Calculated properties

Formula; Space group; System; Functional; Remark; Result
m-HfO2; -; vacancy–vacancy defect pair (Va_O–Va_Hf), charge -3, spin 1/2, on the O site with 3 Hf at a mean 2.08 Å, about C1 symmetry, nucleus: O with 4 Hf at 2.15 to 2.23 Å, 2.23 Å from the atom with the most spin; DD-PBE0 on HSE06 geometries; -; "isotropic ¹⁷O hyperfine coupling a -9.22 MHz; axial ¹⁷O hyperfine coupling b (A∥ = a + 2b) -1.57 MHz; net spin on the atom (in its Voronoi cell) 0.012 electrons"
the gas-phase dissociation AlBr3(CO)⁻ → AlBr3⁻ + CO; -; -; ωB97M-V//ωB97X-D3(BJ); not checked against measurements; dissociation energy at 0 K 0.66 eV
Pca2_1 Hf0.5Zr0.5O2 (001) slab in vacuum (6 cation layers); -; [001] polar axis, Hf and Zr on alternating atomic planes, adsorption of 2 H2O per face plus transfer of 1 H⁺ from the positive to the negative face in each 26 Å² cell; r2SCAN+rVV10; "not checked against measurements; sensitive to the arrangement of H; the k-mesh can miss a band edge"; "ionisation energy (polarization's positive face) 6.00 eV; ionisation energy (polarization's negative face) 5.46 eV; electron affinity (polarization's positive face) 1.51 eV; electron affinity (polarization's negative face) 0.96 eV; calculated band gap (counting any surface states) 4.5 eV"
the gas-phase reaction TiMe4 + H2S → TiMe3(SH) + CH4; -; -; transition-state theory on CCSD(T)//PBE0-D3(BJ); "not checked against measurements; the barrier from the reactants' complex may be much higher"; "log10 of the rate per molecule in s⁻¹ under 100 Pa of the co-reactant (200 °C) -1.6; log10 of the rate per molecule in s⁻¹ under 100 Pa of the co-reactant (300 °C) -0.7; log10 of the rate per molecule in s⁻¹ under 100 Pa of the co-reactant (400 °C) -0.1"
bare Cu(100); -; "HfCl4 adsorbed on a full inhibitor layer of aniline (bound by aniline → C6H6N* + ½ H2; 3.9 per nm²), less one molecule per cell,, 1.01 nm² cell"; rev-vdW-DF2//r2SCAN+rVV10; "not checked against measurements; the inhibitors move aside, over an unknown barrier"; molecular adsorption energy (negative if bound) -1.52 eV
gaseous Mo(N(SiH3)2)(N(CH3)2)3; -; -; PBE0-D3(BJ)//ωB97X-D3(BJ); -; energy of the triplet relative to the singlet 29.1 kJ/mol
amorphous oxide with a metal composition of In:Ga:Zn = 1:1:4; -; "O vacancy holding two H (charge +1; as two H on metals; the missing O was bonded to 1 In and 3 Zn; nearest metals Zn at 1.8 Å, Zn at 1.9 Å, Zn at 2.1 Å, In at 2.6 Å and Ga at 3.2 Å)"; LAK on r2SCAN geometries; "not checked against measurements; a learned potential made the glass; this form is never the stable one in HSE06"; "standard deviation of the whole ESR pattern from In, Ga and H hyperfine splittings 11.4 mT; standard deviation of the whole ESR pattern from In, Ga and H hyperfine splittings (without the nucleus that adds most) 5.9 mT; participation ratio of the spin (as a share of a cell of about 160 atoms) 0.060"
As2Se3; No. 12; chromium interstitial defect; r2SCAN+rVV10 with HSE06 band edges; "a lower state may be missing; a further charge may be stable; this method missed its lab check"; highest stable charge 3 e
the first transition state in the aqueous cleavage of the Si-O bond of Si(OH)2F-OSiH3 (a cluster model of SiO2) by HF; -; "3 further explicit waters, etchant at 1 mol/L, associative path; at this point: Si-F forms and 2 H transfers"; B3LYP-D4/C-PCM; -; "Si-O distance (bond to the leaving group) 1.626 Å; magnitude of the imaginary frequency 191 cm-1; Si-F distance (forming bond) 2.235 Å; angle between the forming bond and the bond to the leaving group 84 degrees"
gas-phase reaction SiF3(acac) → SiF3 + acac; -; acac: acetylacetonato; a collision-limit estimate on ωB97M(2)//PBE0-D3(BJ); not checked against measurements; "log10 of an upper bound on the high-pressure rate constant in s⁻¹ (200 °C) -30.2; log10 of an upper bound on the high-pressure rate constant in s⁻¹ (300 °C) -21.3; log10 of an upper bound on the high-pressure rate constant in s⁻¹ (400 °C) -15.0"
CH3CO* dissociation into CH3* and CO* on Ru(10-11); -; -; RPBE//rev-vdW-DF2; -; activation barrier from the adsorbed reactant 1.06 eV
pristine MgO(100); -; "Si atom (in C3H9Si; bonded to 3 C, and to O of the surface) of reacted SiMe3Cl (split into C3H9Si (on O) and Cl (on Mg)), adsorbed at an areal density of 0.71/nm²"; HSE06 ΔSCF on r2SCAN+rVV10 geometries; "not checked against measurements; other products may be lower"; core-level Si 2p3/2 binding-energy shift (relative to Si bonded to 3 C and Cl in gaseous SiMe3Cl) -1.42 eV